Crystal; Space group; Case; Functional; Remark; Result
TaSi2; P6222; free-standing 1.31 nm thick (0001) film, 6 atomic layers; RPBE on rescaled r2SCAN geometries; not checked against measurements; "energy ΔE above the bulk crystalline phase (T = 0 K) 0.307 eV/atom; excess energy per unit nominal surface area at 0 K 2.19 J m-2"
Re; P63/mmc; free-standing 1.12 nm thick (0001) film, 5 atomic layers; PBEsol on rescaled r2SCAN geometries; not checked against measurements; "energy ΔE above the bulk crystalline phase (T = 0 K) 0.497 eV/atom; excess energy per unit nominal surface area at 0 K 3.04 J m-2"
ScAl; Pm-3m; isolated 2.87 nm thick (100) slab, 17 atomic layers, both faces Al-terminated; RPBE on rescaled r2SCAN geometries; not checked against measurements; "excess energy with respect to bulk at 0 K with metallic aluminum as the reference for surplus atoms 0.089 eV/atom; nominal-area surface energy γ (0 K, excess atoms at the chemical potential of bulk Al metal) 1.04 J m-2"
Ta2N; P-3m1; free-standing 0.7 nm thick (01-11) film, 9 atomic layers, both faces Ta-terminated and cut 0.18 Å above the next N layer; RPBE on rescaled r2SCAN geometries; not checked against measurements; "energy ΔE above the bulk crystalline phase (T = 0 K) 0.385 eV/atom; excess energy per unit nominal surface area at 0 K 1.59 J m-2"
iridium monosilicide; Pnma; isolated 0.83 nm thick (101) slab, 12 atomic layers, both faces Ir-terminated and cut 0.21 Å above the next Si layer; RPBE on rescaled r2SCAN geometries; not checked against measurements; "energy ΔE above the bulk crystalline phase (T = 0 K) 0.430 eV/atom; excess energy per unit nominal surface area at 0 K 1.98 J m-2"
hafnium nitride; Fm-3m; unsupported nanowire of diameter 0.62 nm with its axis along [100], made, 12 atoms per repeat, as Hf6N6; r2SCAN; not checked against measurements; "energy ΔE above the bulk crystalline phase (T = 0 K) 1.007 eV/atom; excess energy per unit nominal surface area at 0 K 2.20 J m-2"
platinum silicide; Pnma; unsupported nanowire of diameter 0.98 nm with its axis along [100], made, 28 atoms per repeat, as Pt14Si14; RPBE on rescaled r2SCAN geometries; "not checked against measurements; partly reconstructed from the ideal cut"; "energy ΔE above the bulk crystalline phase (T = 0 K) 0.435 eV/atom; excess energy per unit nominal surface area at 0 K 1.10 J m-2"
zirconium disilicide; Cmcm; isolated 0.73 nm thick (001) slab, 4 atomic layers; RPBE on rescaled r2SCAN geometries; not checked against measurements; "energy ΔE above the bulk crystalline phase (T = 0 K) 0.392 eV/atom; excess energy per unit nominal surface area at 0 K 1.36 J m-2"
TaC; Fm-3m; free-standing 1.01 nm diameter [100] nanowire, 32 atoms per repeat, as Ta16C16; PBEsol on rescaled r2SCAN geometries; not checked against measurements; "energy ΔE above the bulk crystalline phase (T = 0 K) 0.636 eV/atom; excess energy per unit nominal surface area at 0 K 2.33 J m-2"
TiN; Fm-3m; free-standing 1.84 nm diameter [110] nanowire, 84 atoms per repeat, as Ti42N42; PBEsol on rescaled r2SCAN geometries; not checked against measurements; "energy ΔE above the bulk crystalline phase (T = 0 K) 0.366 eV/atom; excess energy per unit nominal surface area at 0 K 2.88 J m-2"
Al3Ir; P63/mmc; isolated 1.2 nm thick (10-10) slab, 10 atomic layers, both faces Al-terminated; r2SCAN; "not checked against measurements; partly reconstructed from the ideal cut"; "excess energy with respect to bulk at 0 K with metallic aluminum as the reference for surplus atoms 0.246 eV/atom; nominal-area surface energy γ (0 K, excess atoms at the chemical potential of bulk Al metal) 1.55 J m-2"
niobium disilicide; P6222; unsupported nanowire of diameter 0.97 nm with its axis along [10-10], made, 42 atoms per repeat, as Nb14Si28; r2SCAN; not checked against measurements; "energy ΔE above the bulk crystalline phase (T = 0 K) 0.767 eV/atom; excess energy per unit nominal surface area at 0 K 2.03 J m-2"
Cu2Al3; P-3m1; unsupported nanowire of diameter 0.43 nm with its axis along [0001], made, 5 atoms per repeat, as Al3Cu2; r2SCAN; not checked against measurements; "energy ΔE above the bulk crystalline phase (T = 0 K) 1.298 eV/atom; excess energy per unit nominal surface area at 0 K 1.54 J m-2"
Ru2Al3; I4/mmm; unsupported nanowire of diameter 0.63 nm with its axis along [110], made, 10 atoms per repeat, as Al6Ru4; RPBE on rescaled r2SCAN geometries; not checked against measurements; "energy ΔE above the bulk crystalline phase (T = 0 K) 1.183 eV/atom; excess energy per unit nominal surface area at 0 K 2.15 J m-2"
Pt2Al3; P-3m1; isolated 0.44 nm thick (10-10) slab, 4 atomic layers, both faces Al-terminated; RPBE on rescaled r2SCAN geometries; not checked against measurements; "excess energy with respect to bulk at 0 K with metallic aluminum as the reference for surplus atoms 0.527 eV/atom; nominal-area surface energy γ (0 K, excess atoms at the chemical potential of bulk Al metal) 1.13 J m-2"